Computed values

| Formula | Case | Method | Remark | Result |
|---|---|---|---|---|
| methylated amorphous SiO2 (a model of SiOCH), with 2.8 Si-CH3 and 1.4 OH per nm² | reaction O-H* + RuO4 → O-RuO3(OH)*, 1.45 nm² cell | r2SCAN+rVV10 | this method missed its lab check on barriers; one patch of a glass that a learned potential made; the slab may have a lower form | ΔE‡ relative to the separated reactants 0.74 eV |
| amorphous Si$_{3}$N$_{4}$, surface groups: 4.3 NH$_{2}$/nm² + 4.3 NH/nm² | reaction Mo(CO)6 → Mo(CO)5* + CO at a full inhibitor layer of pivalic acid (bound by tBuCOOH + NH2* → C5H9O2* + NH3; 3.4 per nm²), less one molecule per cell,, 1.16 nm² cell | optB88-vdW//r2SCAN+rVV10 | not checked against measurements; its edge-sharing tetrahedra may be unusually reactive; one patch of a glass that a learned potential made; the slab has a lower form | ΔE‡ relative to the separated reactants 0.95 eV; activation barrier from the adsorbed state 1.76 eV; ΔE$_{TS}$, inhibited minus uninhibited surface, each at its best site 0.52 eV; ΔE$_{rxn}$ (separated reactants → adsorbed products) 0.33 eV; overall energy change of reaction from isolated reactants to isolated products 0.34 eV |
| bare Ru(0001) slab | reaction Ru(C6H6)(chd) → Ru(chd)* + C6H6* (Ru(C6H6)(chd) = (benzene)(1,3-cyclohexadiene)ruthenium) at a full inhibitor layer of butanethiol (bound by BuSH → C4H9S* + ½ H2; 5.7 per nm²), 1.57 nm² cell | rev-vdW-DF2//r2SCAN+rVV10 | not checked against measurements; a surface atom is drawn up, over an unknown barrier; the top may be a constrained point on the way into the layer | ΔE‡ relative to the separated reactants 7.02 eV; ΔE$_{TS}$, inhibited minus uninhibited surface, each at its best site 9.58 eV |
| TiN (100), bare | reaction RuO4 → RuO3* + O* at a full inhibitor layer of isopropanol (bound by iPrOH → C3H7O* + ½ H2; 5.0 per nm²), less one molecule per cell,, 1.78 nm² cell | r2SCAN+rVV10 | not checked against measurements; from a constrained structure, not a true saddle; its electronic state is in doubt | ΔE‡ relative to the separated reactants -8.31 eV; ΔE$_{TS}$, inhibited minus uninhibited surface, each at its best site -1.32 eV |